Calculated properties

Within r²SCAN, trigonal SnAuSb in P3m1 (remark: doubtful) is found to have a total energy with respect to the P-43m structure of -83.10 meV atom⁻¹.